| Formula | Case | Theory | Remark | Result |
|---|---|---|---|---|
| splitting of Si(OSiH3)2F-OSiH3 (model cluster for SiO2) at its Si–O bond by the HF2⁻ anion together with the NH4⁺ cation in aqueous medium | 3 additional explicit water molecules, 1 M preassociated etchant, associative pathway | ωB97M-V/C-PCM//B3LYP-D4 | this method missed its lab check | effective activation Gibbs energy at 25 °C (maximum rise above the lowest preceding minimum, reactants included) 60.7 kJ mol⁻¹; log10(k_Eyring/s⁻¹) per bond at 25 °C with 1 mol/L pre-associated etchant 2.2 |
| aqueous oxidation of the Si-H bond of Si(OSiH3)3-H (a cluster model of silicon's native oxide) by H2O2 with H3O⁺ | 3 further explicit waters, etchant at 1 mol/L, its parts already together, an alternative to the lowest path found, one-step oxidation | ωB97M-V/SMD//B3LYP-D4 | this method missed its lab check | effective activation Gibbs energy at 25 °C (maximum rise above the lowest preceding minimum, reactants included) 131.1 kJ mol⁻¹ |
| H2SO4-promoted Si–N hydrolysis of the silicon nitride model cluster Si(OH)3-N(SiH3)2 in water | 3 additional explicit water molecules, 1 M preassociated etchant, associative pathway | ωB97M-V/C-PCM//B3LYP-D4 | this method missed its lab check; ωB97M-V's Si-N barriers are far below those from measured etch rates | effective activation Gibbs energy at 25 °C (maximum rise above the lowest preceding minimum, reactants included) 47.1 kJ mol⁻¹; log10(k_Eyring/s⁻¹) per bond at 25 °C with 1 mol/L pre-associated etchant 4.5 |
| F⁻-induced Si–Si bond scission in the silicon model cluster SiH2(OH)–Si(OH)3 in water | explicit solvation by 3 further H2O, 1 mol dm⁻³ etchant, by an associative mechanism | ωB97M-V/C-PCM//B3LYP-D4 | this method missed its lab check | effective activation Gibbs energy at 25 °C (maximum rise above the lowest preceding minimum, reactants included) 56.4 kJ mol⁻¹; log10 of the pseudo-first-order Eyring rate constant per bond in s⁻¹ at 25 °C and 1 mol/L etchant 2.9 |
| the aqueous oxidation of the Si-Sn bond of SiH2(OH)-SnH3 (a cluster model of SiGeSn) by H2O2 | 3 further explicit waters, etchant at 1 mol/L, multistep oxidation | PBE0-D3(BJ)/SMD//B3LYP-D4 | this method missed its lab check; a lower path may exist | effective activation Gibbs energy at 25 °C (maximum rise above the lowest preceding minimum, reactants included) 73.6 kJ mol⁻¹; log10 of the pseudo-first-order Eyring rate constant per bond in s⁻¹ at 25 °C and 1 mol/L etchant -0.1 |
| the aqueous oxidation of the Si-Si bond of SiH2(SiH3)-SiH3 (a cluster model of silicon) by H2O2 with HCl | 3 further explicit waters, etchant at 1 mol/L, its parts already together, one-step oxidation | r²SCAN-D4/SMD//B3LYP-D4 | this method missed its lab check | effective activation Gibbs energy at 25 °C (maximum rise above the lowest preceding minimum, reactants included) 90.3 kJ mol⁻¹; log10(k_Eyring/s⁻¹) per bond at 25 °C with 1 mol/L pre-associated etchant -3.0 |
| aqueous cleavage of the Si-O bond of Si(OH)2-O in the ring Si(OH)2O(SiH2O)4 (a cluster model of SiO2) by OH⁻ | explicit solvation by 3 further H2O, 1 mol dm⁻³ etchant, by an associative mechanism | r²SCAN-D4/SMD//B3LYP-D4 | this method missed its lab check | effective activation Gibbs energy at 25 °C (maximum rise above the lowest preceding minimum, reactants included) 61.9 kJ mol⁻¹; log10 of the pseudo-first-order Eyring rate constant per bond in s⁻¹ at 25 °C and 1 mol/L etchant 2.0 |
| the aqueous cleavage of the Si-N bond of Si(NH2)3-N(SiH3)2 (a cluster model of silicon nitride) by HF with H3O⁺ | 3 further explicit waters, etchant at 1 mol/L, its parts already together, an alternative to the lowest path found, associative path | r²SCAN-D4/SMD//B3LYP-D4 | this method missed its lab check; ωB97M-V's Si-N barriers are far below those from measured etch rates | effective activation Gibbs energy at 25 °C (maximum rise above the lowest preceding minimum, reactants included) 79.7 kJ mol⁻¹ |
| HF attack on GeF3-H with Ge–H cleavage in water | explicit solvation by 3 further H2O, 1 mol dm⁻³ etchant, by an associative mechanism | ωB97M-V/C-PCM//B3LYP-D4 | this method missed its lab check; ωB97M-V's barriers for Ge and SiGe are far above those from measured etch rates | effective activation Gibbs energy at 25 °C (maximum rise above the lowest preceding minimum, reactants included) 83.2 kJ mol⁻¹; log10 of the pseudo-first-order Eyring rate constant per bond in s⁻¹ at 25 °C and 1 mol/L etchant -1.8 |
| the aqueous cleavage of the Si-N bond of Si(OH)3-NHSiH3 (a cluster model of silicon nitride) by water (helped by H3PO4) | 3 further explicit waters, etchant at 1 mol/L, associative path | ωB97M-V/C-PCM//B3LYP-D4 | this method missed its lab check; ωB97M-V's Si-N barriers are far below those from measured etch rates | effective activation Gibbs energy at 25 °C (maximum rise above the lowest preceding minimum, reactants included) 44.1 kJ mol⁻¹; log10 of the pseudo-first-order Eyring rate constant per bond in s⁻¹ at 25 °C and 1 mol/L etchant 5.1 |
| breaking of the silicon-silicon bond in Si(OH)3-SiH3 (a molecular model of silicon) by liquid water | no further explicit waters, etchant at 1 mol/L, direct path with no adduct | DLPNO-CCSD(T)/CBS//B3LYP-D4 plus ωB97M-V/SMD solvation | this method missed its lab check | effective activation Gibbs energy at 25 °C (maximum rise above the lowest preceding minimum, reactants included) 159.5 kJ mol⁻¹; common logarithm of the transition-state theory (TST) rate per bond per second in pure water at 25 °C -15.2 |
| aqueous Si–O hydrolysis (cluster: Si(OSiH3)2(OH)-OSiH3, model for: SiO2, reagent: H2O, assisting species: HF) | explicit solvation by 3 further H2O, 1 mol dm⁻³ etchant, by an associative mechanism | ωB97M-V/C-PCM//B3LYP-D4 | this method missed its lab check | effective activation Gibbs energy at 25 °C (maximum rise above the lowest preceding minimum, reactants included) 96.0 kJ mol⁻¹; log10 of the pseudo-first-order Eyring rate constant per bond in s⁻¹ at 25 °C and 1 mol/L etchant -4.0 |
| oxidative attack of peracetic acid on the Si–Ge bond of Si(GeH3)2F–GeH3 (a cluster mimicking SiGe) in aqueous medium | with 3 extra water molecules treated explicitly, 1 mol L⁻¹ etchant, oxidation via a multistep mechanism | ωB97M-V/SMD//B3LYP-D4 | this method missed its lab check; ωB97M-V's barriers for Ge and SiGe are far above those from measured etch rates | effective activation Gibbs energy at 25 °C (maximum rise above the lowest preceding minimum, reactants included) 80.7 kJ mol⁻¹; log10 of the pseudo-first-order Eyring rate constant per bond in s⁻¹ at 25 °C and 1 mol/L etchant -1.3; dilute-limit log k at 25 °C (k = second-order Eyring rate constant per bond in M⁻¹ s⁻¹) -1.3 |
| Si(GeH3)(OH)2-H + H2O2 reaction (aqueous Si-H oxidation, cluster model of SiGe) | with 3 more explicit water molecules and 1 mol dm⁻³ etchant, oxidation in more than one step, not the most favourable route found | r²SCAN-D4/SMD//B3LYP-D4 | this method missed its lab check | effective activation Gibbs energy at 25 °C (maximum rise above the lowest preceding minimum, reactants included) 62.8 kJ mol⁻¹ |
| the aqueous cleavage of the Zn-O bond of Zn(OH)(H2O)2-OSn(OH)3 (a cluster model of an oxide of In, Ga, Zn or Sn, such as IGZO or ITO) by acid hydrolysis with H3O⁺ | 3 further explicit waters, etchant at 1 mol/L, hydrolysis | LC-ωPBE-D3(BJ)/SMD//B3LYP-D4 | this method missed its lab check; a structure keeps a stray imaginary mode; the metal has fewer neighbors than in many solids, so may react far more easily than its film; the metal may hold too few waters; ωB97M-V's barriers on metals are below measured ones; forms with a further bridge, which can be much lower, were left out | effective activation Gibbs energy at 25 °C (maximum rise above the lowest preceding minimum, reactants included) 34.2 kJ mol⁻¹; log10 of the pseudo-first-order Eyring rate constant per bond in s⁻¹ at 25 °C and 1 mol/L etchant 6.8 |
| the aqueous cleavage of the Si-N bond of Si(OH)3-NH2 (a cluster model of silicon nitride) by F⁻ | 2 further explicit waters, etchant at 1 mol/L, an alternative to the lowest path found, associative path | DLPNO-CCSD(T)/CBS//B3LYP-D4 plus ωB97M-V/SMD solvation | this method missed its lab check; ωB97M-V's Si-N barriers are far below those from measured etch rates | effective activation Gibbs energy at 25 °C (maximum rise above the lowest preceding minimum, reactants included) 37.2 kJ mol⁻¹ |
| aqueous Si-N acid hydrolysis of Si(NHSiH3)(NH2)2-NHSiH3 (SiN cluster model) with H3O⁺ | 3 additional explicit water molecules, 1 M etchant, associative pathway, not the lowest path found | r²SCAN-D4/SMD//B3LYP-D4 | this method missed its lab check; ωB97M-V's Si-N barriers are far below those from measured etch rates | effective activation Gibbs energy at 25 °C (maximum rise above the lowest preceding minimum, reactants included) 64.1 kJ mol⁻¹ |
| the aqueous cleavage of the In-Sb bond of In(OH)2(H2O)-SbH2 (a cluster model of InSb) by water | 3 further explicit waters, in pure water, hydrolysis | LC-ωPBE-D3(BJ)/SMD//B3LYP-D4 | this method missed its lab check; the metal has fewer neighbors than in many solids, so may react far more easily than its film; the metal may hold too few waters; ωB97M-V's barriers on metals are below measured ones | effective activation Gibbs energy at 25 °C (maximum rise above the lowest preceding minimum, reactants included) 109.6 kJ mol⁻¹; common logarithm of the transition-state theory (TST) rate per bond per second in pure water at 25 °C -6.4 |
| aqueous cleavage of the Si-Si bond of Si(SiH3)(PH2)(OH)-SiH3 (a cluster model of silicon with phosphorus) by HF2⁻ | 3 additional explicit water molecules, 1 M etchant, associative pathway, not the lowest path found | r²SCAN-D4/SMD//B3LYP-D4 | this method missed its lab check | effective activation Gibbs energy at 25 °C (maximum rise above the lowest preceding minimum, reactants included) 73.4 kJ mol⁻¹ |
| the aqueous oxidation of the Ge-Ge bond of GeH2(OH)-GeH3 (a cluster model of germanium) by peracetic acid | 3 further explicit waters, etchant at 1 mol/L, multistep oxidation | LC-ωPBE-D3(BJ)/SMD//B3LYP-D4 | this method missed its lab check; B3LYP-D4 and ωB97M-V disagree, so the saddle may be misplaced; ωB97M-V's barriers for Ge and SiGe are far above those from measured etch rates | effective activation Gibbs energy at 25 °C (maximum rise above the lowest preceding minimum, reactants included) 135.2 kJ mol⁻¹; log10 of the pseudo-first-order Eyring rate constant per bond in s⁻¹ at 25 °C and 1 mol/L etchant -10.9 |
| the aqueous oxidation of the Ge-H bond of GeH(GeH3)2-H (a cluster model of germanium) by H2O2 with H3O⁺ | 3 further explicit waters, etchant at 1 mol/L, its parts already together, one-step oxidation | PBE0-D3(BJ)/SMD//B3LYP-D4 | this method missed its lab check; ωB97M-V's barriers for Ge and SiGe are far above those from measured etch rates | effective activation Gibbs energy at 25 °C (maximum rise above the lowest preceding minimum, reactants included) 99.7 kJ mol⁻¹; log10(k_Eyring/s⁻¹) per bond at 25 °C with 1 mol/L pre-associated etchant -4.7 |
| wet-etch step in which aqueous F⁻ breaks the Si-Ge bond of the SiGe cluster model SiH3-GeH3 | explicit solvation by 3 further H2O, 1 mol dm⁻³ etchant, by an associative mechanism | DLPNO-CCSD(T)/CBS//B3LYP-D4 plus ωB97M-V/SMD solvation | this method missed its lab check; ωB97M-V's barriers for Ge and SiGe are far above those from measured etch rates | effective activation Gibbs energy at 25 °C (maximum rise above the lowest preceding minimum, reactants included) 78.6 kJ mol⁻¹; log10 of the pseudo-first-order Eyring rate constant per bond in s⁻¹ at 25 °C and 1 mol/L etchant -1.0 |
| OH⁻-mediated Si–Ge bond scission in the SiGe model cluster SiHF2-GeH3 in water | explicit solvation by 3 further H2O, 1 mol dm⁻³ etchant, by an associative mechanism | LC-ωPBE-D3(BJ)/SMD//B3LYP-D4 | this method missed its lab check; rough, as its top isn't a saddle; ωB97M-V's barriers for Ge and SiGe are far above those from measured etch rates | effective activation Gibbs energy at 25 °C (maximum rise above the lowest preceding minimum, reactants included) 51.2 kJ mol⁻¹; log10 of the pseudo-first-order Eyring rate constant per bond in s⁻¹ at 25 °C and 1 mol/L etchant 3.8 |
| aqueous-phase reaction of HF, aided by H3O⁺, with the silicon nitride model compound Si(NHSiH3)2(OH)-NHSiH3 to break the Si–N bond | 3 additional explicit water molecules, 1 M preassociated etchant, associative pathway | LC-ωPBE-D3(BJ)/SMD//B3LYP-D4 | this method missed its lab check; ωB97M-V's Si-N barriers are far below those from measured etch rates | effective activation Gibbs energy at 25 °C (maximum rise above the lowest preceding minimum, reactants included) 32.8 kJ mol⁻¹; log10(k_Eyring/s⁻¹) per bond at 25 °C with 1 mol/L pre-associated etchant 7.1 |
| aqueous cleavage of the Si-Si bond of Si(OH)-Si under the dimer of a nine-atom cage cut from Si(100) and capped with H (a cluster model of silicon) by water | direct reaction in pure water with 3 more waters included explicitly, no intermediate adduct | ωB97M-V/SMD//B3LYP-D4 | this method missed its lab check | effective activation Gibbs energy at 25 °C (maximum rise above the lowest preceding minimum, reactants included) 90.7 kJ mol⁻¹; common logarithm of the transition-state theory (TST) rate per bond per second in pure water at 25 °C -3.1 |
| HF-mediated Ge–O bond scission in the GeO2 model cluster GeCl3-OGeH3 in water | explicit solvation by 3 further H2O, 1 mol dm⁻³ etchant, by an associative mechanism | PBE0-D3(BJ)/SMD//B3LYP-D4 | this method missed its lab check | effective activation Gibbs energy at 25 °C (maximum rise above the lowest preceding minimum, reactants included) 47.5 kJ mol⁻¹; log10 of the pseudo-first-order Eyring rate constant per bond in s⁻¹ at 25 °C and 1 mol/L etchant 4.5 |
| cleavage of the Si–O bond in the Ti silicate model cluster Si(OH)3-OTi(OH)3 by aqueous HF in the presence of H3O⁺ | 3 additional explicit water molecules, 1 M preassociated etchant, alternative associative pathway, not the lowest path found | PBE0-D3(BJ)/SMD//B3LYP-D4 | this method missed its lab check; the metal has fewer neighbors than in many solids, so may react far more easily than its film; the metal may hold too few waters; forms with a further bridge, which can be much lower, were left out | effective activation Gibbs energy at 25 °C (maximum rise above the lowest preceding minimum, reactants included) 41.8 kJ mol⁻¹ |
| neutral Si–O bond hydrolysis in Si(OH)3–OSiH3 (SiO2 cluster model) in water | in neat water with 2 additional explicit waters, associative route | LC-ωPBE-D3(BJ)/SMD//B3LYP-D4 | this method missed its lab check | effective activation Gibbs energy at 25 °C (maximum rise above the lowest preceding minimum, reactants included) 93.8 kJ mol⁻¹; common logarithm of the transition-state theory (TST) rate per bond per second in pure water at 25 °C -3.6 |
| H3O⁺-mediated hydrolysis of the P–O bond of PH(O)(OCH2CH3)-OCH2CH3 in water | explicit solvation by 3 further H2O, 1 mol dm⁻³ etchant, by an associative mechanism | DLPNO-CCSD(T)/CBS//B3LYP-D4 plus ωB97M-V/SMD solvation | this method missed its lab check; a lower path may exist; probably too high, as the hydronium must stay beside the bond | effective activation Gibbs energy at 25 °C (maximum rise above the lowest preceding minimum, reactants included) 122.3 kJ mol⁻¹; log10 of the pseudo-first-order Eyring rate constant per bond in s⁻¹ at 25 °C and 1 mol/L etchant -8.6 |
| aqueous-phase reaction Si(GeH3)(SiH3)(OH)-SiH3 + HF2⁻ (Si–Si cleavage, SiGe cluster model) | explicit solvation by 3 further H2O, 1 mol dm⁻³ etchant, by an associative mechanism | ωB97M-V/C-PCM//B3LYP-D4 | this method missed its lab check; rough, as its top isn't a saddle | effective activation Gibbs energy at 25 °C (maximum rise above the lowest preceding minimum, reactants included) 70.0 kJ mol⁻¹; log10 of the pseudo-first-order Eyring rate constant per bond in s⁻¹ at 25 °C and 1 mol/L etchant 0.5 |
| hydrolysis of the Si–Cl bond in SiH(SiH3)2–Cl (a cluster model of halogen-etched silicon) in aqueous solution | in neat water with 3 additional explicit waters, associative route | PBE0-D3(BJ)/SMD//B3LYP-D4 | this method missed its lab check; rough, as its top isn't a saddle | effective activation Gibbs energy at 25 °C (maximum rise above the lowest preceding minimum, reactants included) 30.2 kJ mol⁻¹; common logarithm of the transition-state theory (TST) rate per bond per second in pure water at 25 °C 7.5 |
| HF-mediated In–N bond scission in the InN model cluster In(OH)2(H2O)-NHIn(OH)2(H2O) in water | plus 3 explicit H2O, etchant conc. 1 M, route beginning with attachment of the incoming group to the metal | r²SCAN-D4/SMD//B3LYP-D4 | this method missed its lab check; the metal has fewer neighbors than in many solids, so may react far more easily than its film; the metal may hold too few waters; ωB97M-V's barriers on metals are below measured ones; forms with a further bridge, which can be much lower, were left out | effective activation Gibbs energy at 25 °C (maximum rise above the lowest preceding minimum, reactants included) 73.1 kJ mol⁻¹; log10 of the pseudo-first-order Eyring rate constant per bond in s⁻¹ at 25 °C and 1 mol/L etchant 0.0 |